Calculated properties

At the GGA-PBEsol level, Zr4GeC2Se in P-6m2 shows a near-Fermi-level density of states (DOS, window half-width ≈ 0.2 eV) of 0.346 states/eV per atom, a Hill-averaged shear modulus GH of 105.2 GPa, an aggregate Young's modulus Y (VRH) of 258.5 GPa, an elastic constant C11 of 276.6 GPa, an elastic constant C12 of 85.86 GPa and an elastic constant C13 of 103.1 GPa.

At the r²SCAN level, RuCoNi2 in Imm2, #44 (+1.5% uniaxial strain along [001], other dimensions held) shows a near-Fermi-level density of states (DOS, window half-width ≈ 0.2 eV) of 0.915 states/eV per atom, an average band velocity magnitude at EF of 2.938 10⁵ m/s, a spin polarisation of the electronic states near the Fermi level of -54.53 % and a maximum atom-resolved spin moment of 1.896 μ_B.

At the HSE12s level, Fe2CoNi4 in Imm2 shows a near-Fermi-level density of states (DOS, window half-width ≈ 0.2 eV) of 0.282 states/eV per atom, a spin polarisation of the electronic states near the Fermi level of -38.31 % and a maximum atom-resolved spin moment of 3.398 μ_B.

According to PBEsol+SOC, PtRh4 in I4/m, #87 has a near-Fermi-level density of states (DOS, window half-width ≈ 0.2 eV) of 1.425 states/eV per atom.

At the r²SCAN level, V3Re4Si in Pmmm, #47 (on the lattice of V3Mn4Si) shows a near-Fermi-level density of states (DOS, window half-width ≈ 0.2 eV) of 0.480 states/eV per atom.

At the HSE06 level, NbPt2Co in P4/mmm, #123 shows a near-Fermi-level density of states (DOS, window half-width ≈ 0.2 eV) of 0.266 states/eV per atom, an average band velocity magnitude at EF of 3.906 10⁵ m/s, a Hill-averaged shear modulus GH of 135.1 GPa, an aggregate Young's modulus Y (VRH) of 348.6 GPa, an elastic constant C11 of 409.9 GPa and an elastic constant C12 of 217.5 GPa.

At the HSE06 level, Hf3VMoC5 in Cm, #8 shows a near-Fermi-level density of states (DOS, window half-width ≈ 0.2 eV) of 0.226 states/eV per atom.

According to OFR2, Ge2Si2C in Imm2, #44 (at 4 GPa) has a near-Fermi-level density of states (DOS, window half-width ≈ 0.2 eV) of 0.084 states/eV per atom.

At the optB88-vdW level, MgSc3Pt2 in P4/mmm, #123 shows a near-Fermi-level density of states (DOS, window half-width ≈ 0.2 eV) of 0.759 states/eV per atom.

According to r²SCAN, Ta4NbC4 in I4/m, #87 has a near-Fermi-level density of states (DOS, window half-width ≈ 0.2 eV) of 0.324 states/eV per atom.

According to r²SCAN, CoAgPtNiAl4 in Pmmm has a near-Fermi-level density of states (DOS, window half-width ≈ 0.2 eV) of 0.314 states/eV per atom, a spin polarisation of the electronic states near the Fermi level of -16.75 % and a maximum atom-resolved spin moment of 1.104 μ_B.

At the OFR2 level, Cu4Si in I4/m (-0.5% uniaxial strain along [110]) shows a near-Fermi-level density of states (DOS, window half-width ≈ 0.2 eV) of 0.259 states/eV per atom.

According to HSE12, Sc4RhCo2Hg in R-3m, #166 (+2.4% biaxial strain in the (0001) plane) has a near-Fermi-level density of states (DOS, window half-width ≈ 0.2 eV) of 0.297 states/eV per atom, a spin polarisation of the electronic states near the Fermi level of 17.85 % and a maximum atom-resolved spin moment of 1.888 μ_B.

At the LAK level, Sc2SiSe in R-3m, #166 shows a near-Fermi-level density of states (DOS, window half-width ≈ 0.2 eV) of 0.164 states/eV per atom and an average band velocity magnitude at EF of 5.596 10⁵ m/s.

At the HSE06 level, Pt2NiTi3 in R3m, #160 shows a near-Fermi-level density of states (DOS, window half-width ≈ 0.2 eV) of 0.632 states/eV per atom.

At the r²SCAN level, MgCuZn2Se4 in I-42m, #121 shows a near-Fermi-level density of states (DOS, window half-width ≈ 0.2 eV) of 0.658 states/eV per atom.